crystal; functional; remark; reaction enthalpy at 298 K [eV]
reaction Co(EtCp)2(g) + 14 HCOOH(g) → Co(s) + 28 CO(g) + 23 H2(g); ωB97M-V with measured sublimation enthalpies; this method missed its lab check; 22.03
reaction MoOCl4(g) + Si2Cl6(g) + 6 H2(g) → MoSi2(s) + 10 HCl(g) + H2O(g); CCSD(T) with measured sublimation enthalpies and rev-vdW-DF2's formation energy of the solid; -; 1.72